Simulation summary

LuOsB4 [Cmmm]
functional: LDA
TDDFT absorption depth at 30.4 nm: 12.5 nm
TDDFT absorption depth at 58.4 nm: 8.1 nm
reflectance at a wavelength of 30.4 nm from time-dependent density functional theory: 3.01 %
reflectance at a wavelength of 58.4 nm from time-dependent density functional theory: 24.9 %